crystal & symmetry & functional & result \\
\hline
Cs4KMg3F12 & Im-3m & r²SCAN & intraband plasma frequency 0.56 eV; rms electron group velocity at E$_{F}$ 0.40 ×10⁵ m/s; bulk resistivity × electron mean free path 70.7 ×10⁻¹⁶ Ω m²; degree of spin polarization of the current -100 % \\
Mn$_{2}$FeGeC & C2/m, monoclinic & r²SCAN & intraband plasma frequency 3.11 eV; rms electron group velocity at E$_{F}$ 3.48 ×10⁵ m/s; bulk resistivity × electron mean free path 18.9 ×10⁻¹⁶ Ω m²; smallest intraband plasma frequency 2.78 eV; plasma frequency along the direction where it is highest 3.59 eV; resistivity–mean free path product along the best axis 14.2 ×10⁻¹⁶ Ω m² \\
Nb$_{4}$AuGaC$_{2}$ & P-6m2, hexagonal & r²SCAN & intraband plasma frequency 3.78 eV; rms electron group velocity at E$_{F}$ 4.81 ×10⁵ m/s; bulk resistivity × electron mean free path 17.4 ×10⁻¹⁶ Ω m²; smallest intraband plasma frequency 1.72 eV; plasma frequency along the direction where it is highest 4.47 eV; resistivity–mean free path product along the best axis 12.5 ×10⁻¹⁶ Ω m² \\
Sc4Pd2InGa & R-3m & r²SCAN & intraband plasma frequency 4.72 eV; rms electron group velocity at E$_{F}$ 5.10 ×10⁵ m/s; bulk resistivity × electron mean free path 11.8 ×10⁻¹⁶ Ω m²; smallest intraband plasma frequency 4.67 eV; plasma frequency along the direction where it is highest 4.75 eV; resistivity–mean free path product along the best axis 11.7 ×10⁻¹⁶ Ω m² \\